First-principles data

* Bi2 La4 S9 (space group No. 62): r2SCAN+rVV10 electron density-of-states effective mass 0.78 m_e, 300 K effective density of conduction-band states N$_C$ 1.7e+19 cm^-3, splitting between the lowest and second-lowest conduction bands 0.00 eV, effective mass of holes 1.1 m_e, hole DOS effective mass 1.5 m_e, N$_V$ (300 K) 4.5e+19 cm^-3
* Ag2 Mn3 O14 P4 (space group No. 2): r2SCAN+U electron density-of-states effective mass 0.97 m_e, 300 K effective density of conduction-band states N$_C$ 2.4e+19 cm^-3, energy of the next same-spin conduction band above the lowest conduction band 1.11 eV, hole DOS effective mass 12 m_e, N$_V$ (300 K) 1.1e+21 cm^-3, energy separation to the next valence band of the same spin 0.00 eV
* O7 Sn1 Ti2 Zn2 (space group No. 63): r²SCAN electron density-of-states effective mass 2.6 m_e, 300 K effective density of conduction-band states N$_C$ 1e+20 cm^-3, splitting between the lowest and second-lowest conduction bands 0.07 eV, effective mass of holes 2.6 m_e, hole DOS effective mass 4.3 m_e, N$_V$ (300 K) 2.2e+20 cm^-3
* Ag2 Co1 F7 Sc1 (space group No. 74): r2SCAN+U electron density-of-states effective mass 0.61 m_e, 300 K effective density of conduction-band states N$_C$ 1.2e+19 cm^-3, energy of the next same-spin conduction band above the lowest conduction band 1.66 eV, effective mass of holes 10 m_e, hole DOS effective mass 16 m_e, N$_V$ (300 K) 1.6e+21 cm^-3
* KPbInBr6 (space group P-31c): r2SCAN+rVV10 electron density-of-states effective mass 2.3 m_e, 300 K effective density of conduction-band states N$_C$ 8.7e+19 cm^-3, splitting between the lowest and second-lowest conduction bands 0.00 eV, effective mass of holes 6.8 m_e, hole DOS effective mass 12 m_e, N$_V$ (300 K) 1.1e+21 cm^-3
* Ge1 K1 S3 V1 (space group No. 11): r²SCAN electron density-of-states effective mass 5.9 m_e, 300 K effective density of conduction-band states N$_C$ 3.6e+20 cm^-3, energy of the next same-spin conduction band above the lowest conduction band 0.00 eV, energy distance to the bottom of the conduction band of opposite spin 0.70 eV, effective mass of holes 0.71 m_e, hole DOS effective mass 1.2 m_e
* As1 Cl2 N1 Zn4 (space group No. 82): r²SCAN electron density-of-states effective mass 0.20 m_e, 300 K effective density of conduction-band states N$_C$ 2.3e+18 cm^-3, splitting between the lowest and second-lowest conduction bands 1.75 eV, effective mass of holes 1.1 m_e, hole DOS effective mass 4.2 m_e, N$_V$ (300 K) 2.2e+20 cm^-3
* F3 H1 K4 (space group No. 221): r²SCAN electron density-of-states effective mass 0.98 m_e, 300 K effective density of conduction-band states N$_C$ 2.4e+19 cm^-3, splitting between the lowest and second-lowest conduction bands 1.08 eV, effective mass of holes 1.4 m_e, hole DOS effective mass 1.3 m_e, N$_V$ (300 K) 3.8e+19 cm^-3